hexagonal La3Sc2Ge3 (#193), substitutional hafnium impurity at the scandium site (Hf_Sc), 1 in 8 by r2SCAN => lattice parameter a 8.726 Å, lattice parameter c 6.305 Å, avg. dopant–NN distance (8 neighbors) 3.037 Å, relative change in mean atomic volume -0.662 %